Computed values

gaseous Fe(dmae)3, dmae: 2-dimethylaminoethoxo by ωB97M(2)//PBE0-D3(BJ) => energy of the quartet relative to the sextet 16.8 kJ/mol